| formula | symmetry | case | functional | work function [eV] | observed |
|---|---|---|---|---|---|
| Sm2O2Te | I4/mmm | (101) surface, 7.5 Å film | PBEsol | 3.2 | - |
| (110)-oriented monoclinic OsRuAs₄ surface | #10 | 10.6 Å thick layer | HSE06 | 5.1 | - |
| hexagonal zirconium mononitride (ZrN) | #194 | (101̄0) slab, 5.5 Å thick layer | r2SCAN | 3.7 | ZrN (Fm-3m): work function 3.9 eV |
| ThPd2Si2 | - | (100) film, about 10 Å thick, with Mn for the outermost Pd | PBEsol | 4.0 | - |